Simulation summary

According to r2SCAN meta-GGA, the (120) surface of PrInO3 (Pnma) has an E_surf of 1.4 J/m².